crystal & case & method & remark & result \\
\hline
gas-phase ligand exchange CoCp2 + AlCl3 → CoCpCl + AlCpCl2 & - & PBE0-D3(BJ)//ωB97X-D3(BJ) & not checked against measurements; spin-contaminated & transition-state enthalpy at 298 K (relative to the separated reactants, doublet path, step 1 of 2) -10.5 kJ/mol \\
gas-phase ligand exchange Pt(MeCp)(CH3)3 + Al(CH3)2Cl → Pt(MeCp)(CH3)2Cl + Al(CH3)3 & - & r²SCAN-D4//ωB97X-D3(BJ) & not checked against measurements & transition-state enthalpy at 298 K (relative to the separated reactants, singlet path, step 2 of 2) 62.4 kJ/mol \\
protolytic elimination of HN(CH3)2 from SiH3N(CH3)2 + HI to form SiH3I in the gas phase & - & r²SCAN-D4//ωB97X-D3(BJ) & the same calculation in ωB97M-V missed its lab check on activation energies & transition-state enthalpy at 298 K (relative to the separated reactants, singlet path, step 2 of 2) -26.2 kJ/mol \\
vapor-phase conversion of WOF4 and Al(CH3)3 into WO(CH3)F3 and Al(CH3)2F by exchange of ligands & - & PBE0-D3(BJ)//ωB97X-D3(BJ) & not checked against measurements & transition-state enthalpy at 298 K (relative to the separated reactants, singlet path, step 2 of 2) -38.0 kJ/mol \\
homogeneous gas reaction RhH(CO)4 + SiH2 → Rh(SiH3)(CO)4 (bond insertion) & - & PBE0-D3(BJ)//ωB97X-D3(BJ) & the same calculation in ωB97M-V missed its lab check on activation energies; a lower saddle may exist & transition-state enthalpy at 298 K (relative to the separated reactants, singlet path, step 1 of 2) -55.5 kJ/mol \\
vapor-phase conversion of RhCl(CO) into RhH(SiHCl2)Cl(CO) via SiH2Cl2 oxidative addition & - & PBE0-D3(BJ)//ωB97X-D3(BJ) & the same calculation in ωB97M-V missed its lab check on activation energies; a lower saddle may exist & transition-state enthalpy at 298 K (relative to the separated reactants, triplet path, step 2 of 2) 36.2 kJ/mol \\
gas-phase reaction RuCp2 + SiF(OSiH3)3 → RuCpF + Si(OSiH3)3(cyclo[CHCHCHCHCH]) & second reactant: a molecular model of a fluoride; surface modeled: silica & r²SCAN-D4//ωB97X-D3(BJ) & not checked against measurements & transition-state enthalpy at 298 K (relative to the separated reactants, singlet path, step 2 of 2) 213.3 kJ/mol \\
gas-phase ligand exchange Ru(EtCp)2 + AlCl3 → Ru(EtCp)Cl + Al(EtCp)Cl2 & - & ωB97M-V//ωB97X-D3(BJ) & not checked against measurements & transition-state enthalpy at 298 K (relative to the separated reactants, singlet path, step 1 of 2) 45.3 kJ/mol \\
vapor-phase conversion of TiCl4 and Al(CH3)3 into Ti(CH3)Cl3 and Al(CH3)2Cl by exchange of ligands & - & r²SCAN-D4//ωB97X-D3(BJ) & not checked against measurements & transition-state enthalpy at 298 K (relative to the separated reactants, singlet path, step 2 of 2) -10.7 kJ/mol \\
gas-phase ligand exchange Ir(acac)(CO)2 + AlI3 → IrI(CO)2 + Al(acac)I2 & acac: acetylacetonate & r²SCAN-D4//ωB97X-D3(BJ) & not checked against measurements; one step's saddle wasn't found in DFT & transition-state enthalpy at 298 K (relative to the separated reactants, singlet path, step 1 of 2) -74.2 kJ/mol \\
the gas-phase addition RuO4 + BH3 → RuH(O)3(BH2O) & - & PW6B95-D3(BJ)//ωB97X-D3(BJ) (ωB97X-V for some structures) & not checked against measurements; DFT didn't confirm the whole path; spin-contaminated; a lower saddle may exist & transition-state enthalpy at 298 K (relative to the separated reactants, singlet path, step 2 of 2) -38.1 kJ/mol \\
gas-phase silylation Ir(Me-amd)(CO)2 + SiH4 → Ir(SiH3)(CO)2 + HMe-amd & HMe-amd: N,N'-dimethylacetamidine, Me-amd: N,N'-dimethylacetamidinate & PBE0-D3(BJ)//ωB97X-D3(BJ) & not checked against measurements & transition-state enthalpy at 298 K (relative to the separated reactants, singlet path, step 2 of 2) 42.4 kJ/mol \\
gas-phase ligand exchange SiH2Cl2 + Al(N(CH3)2)3 → SiHCl2N(CH3)2 + AlH(N(CH3)2)2 & - & PW6B95-D3(BJ)//ωB97X-D3(BJ) & not checked against measurements; a lower saddle may exist & transition-state enthalpy at 298 K (relative to the separated reactants, singlet path, step 2 of 2) -20.9 kJ/mol \\
gas-phase oxidative addition Ru(chd)(CO)2 + H2 → RuH2(chd)(CO)2 & chd: 1,3-cyclohexadiene & PW6B95-D3(BJ)//ωB97X-D3(BJ) & the same calculation in ωB97M-V missed its lab check on activation energies; a lower saddle may exist & transition-state enthalpy at 298 K (relative to the separated reactants, singlet path, step 2 of 2) -31.6 kJ/mol \\
the gas-phase ligand exchange Rh(hfac)(CO)2 + Al(CH3)3 → Rh(CH3)(CO)2 + Al(hfac)(CH3)2 & hfac: hexafluoroacetylacetonate & ωB97M-V//ωB97X-D3(BJ) & not checked against measurements; one step's saddle wasn't found in DFT & transition-state enthalpy at 298 K (relative to the separated reactants, singlet path, step 1 of 2) -18.7 kJ/mol \\
gas-phase metathesis of Rh(CH2CHCH2)3 with SiH3N(CH3)2 yielding Rh(CH2CHCH2)2(N(CH3)2) and SiH3CH2CHCH2 & - & r²SCAN-D4//ωB97X-D3(BJ) & not checked against measurements & transition-state enthalpy at 298 K (relative to the separated reactants, singlet path, step 2 of 2) 116.4 kJ/mol \\